Calculated properties

| formula | case | method | remark | result |
|---|---|---|---|---|
| C_W defect 3.1 Å below the W(100) surface | carbon relaxes away from the ideal site | rev-vdW-DF2 | - | height of the carbon atom over the uppermost atoms of the pristine surface -4.31 Å; displacement Δr of C from its nominal lattice site 1.23 Å; minimum C–W interatomic distance 2.13 Å; atoms-in-molecules (AIM) charge of carbon -1.30 e; max. host atom displacement 0.20 Å |
| subsurface interstitial C under the Pd(100) surface | 1.6 C atoms/nm², most stable site 2.15 to 4.3 Å deep | rev-vdW-DF2 | - | height of the carbon atom over the uppermost atoms of the pristine surface -3.81 Å; minimum C–Pd interatomic distance 2.02 Å; atoms-in-molecules (AIM) charge of carbon -0.30 e |
| C_Ta in TaSi2(10-12) (Si-terminated, site depth 0.8 Å) | carbon relaxes away from the ideal site | rev-vdW-DF2 | metastable, as a structure with a displaced host atom lies over 1 eV lower | height of the carbon atom over the uppermost atoms of the pristine surface -1.33 Å; displacement Δr of C from its nominal lattice site 1.48 Å; minimum C–Si interatomic distance 1.82 Å; atoms-in-molecules (AIM) charge of carbon -2.39 e; max. host atom displacement 0.83 Å |
| C in place of one Ru atom 0.3 Å below the Ru(10-11) surface | C relaxes off the site | rev-vdW-DF2 | - | height of the carbon atom over the uppermost atoms of the pristine surface 0.26 Å; displacement Δr of C from its nominal lattice site 1.92 Å; minimum C–Ru interatomic distance 1.95 Å; atoms-in-molecules (AIM) charge of carbon -0.65 e; max. host atom displacement 0.13 Å |
| substitutional C at the Ni site 1.6 Å below the Ni/Si-terminated NiSi(010) surface | axis convention b < a < c, C relaxes away from the substitutional site | rev-vdW-DF2 | - | height of the carbon atom over the uppermost atoms of the pristine surface 0.07 Å; displacement Δr of C from its nominal lattice site 1.76 Å; minimum C–Si interatomic distance 1.82 Å; minimum C–Ni interatomic distance 1.98 Å; atoms-in-molecules (AIM) charge of carbon -2.08 e; max. host atom displacement 0.58 Å |
| Nb(110) with subsurface interstitial C | 1.6 C atoms/nm², lowest-energy site within 2.15 Å below the surface | rev-vdW-DF2 | - | height of the carbon atom over the uppermost atoms of the pristine surface -0.94 Å; minimum C–Nb interatomic distance 2.03 Å; atoms-in-molecules (AIM) charge of carbon -1.68 e |
| C_Ta in ε-TaN(10-11) (N termination, site depth 0.9 Å) | carbon relaxes away from the ideal site | rev-vdW-DF2 | a host atom moved far off its site | height of the carbon atom over the uppermost atoms of the pristine surface -0.70 Å; displacement Δr of C from its nominal lattice site 1.31 Å; minimum C–N interatomic distance 1.36 Å; atoms-in-molecules (AIM) charge of carbon -0.39 e; max. host atom displacement 1.44 Å |
| Rh(111) with subsurface interstitial C | C coverage of 1.8 atoms/nm², most favorable site 2.15 to 4.3 Å beneath the surface | rev-vdW-DF2 | - | height of the carbon atom over the uppermost atoms of the pristine surface -3.22 Å; minimum C–Rh interatomic distance 2.00 Å; atoms-in-molecules (AIM) charge of carbon -0.51 e |
| subsurface interstitial C under the stepped Mo(321) surface | 1.8 C atoms/nm², most stable site 2.15 to 4.3 Å deep | rev-vdW-DF2 | - | height of the carbon atom over the uppermost atoms of the pristine surface -5.20 Å; minimum C–Mo interatomic distance 1.96 Å; atoms-in-molecules (AIM) charge of carbon -1.39 e |
| the transition state for diffusion of C into the Si-terminated PtSi(011) surface | axes b < a < c, 1.3 C atoms/nm², between its most stable site on the surface and that up to 2.37 Å deep | rev-vdW-DF2 | the saddle leads to a state with a displaced host atom | height of the carbon atom over the uppermost atoms of the pristine surface -0.76 Å; minimum C–Si interatomic distance 1.86 Å; minimum C–Pt interatomic distance 2.03 Å; atoms-in-molecules (AIM) charge of carbon -1.48 e |
| substitutional C at a top-layer Al site of the Al-terminated RuAl(100) surface | carbon relaxes away from the ideal site | rev-vdW-DF2 | - | height of the carbon atom over the uppermost atoms of the pristine surface -0.90 Å; displacement Δr of C from its nominal lattice site 0.90 Å; minimum C–Ru interatomic distance 2.03 Å; minimum C–Al interatomic distance 2.12 Å; atoms-in-molecules (AIM) charge of carbon -0.92 e; max. host atom displacement 0.20 Å |
| C in place of one Al atom in the top plane of the Al-terminated Al3Ta(110) surface | C relaxes off the site | rev-vdW-DF2 | - | height of the carbon atom over the uppermost atoms of the pristine surface -0.85 Å; displacement Δr of C from its nominal lattice site 1.40 Å; minimum C–Al interatomic distance 2.00 Å; minimum C–Ta interatomic distance 2.07 Å; atoms-in-molecules (AIM) charge of carbon -2.44 e; max. host atom displacement 0.20 Å |